According to r2SCAN, the (110) face of AgTaO₃ (silver tantalate) (space group C2/m, no. 12) has a surface energy γ of 0.78 J m-2. At the r2SCAN level, RbBa₂VO₅ (111) (space group I4/mcm, no. 140) shows a surface energy γ of 0.60 J m-2.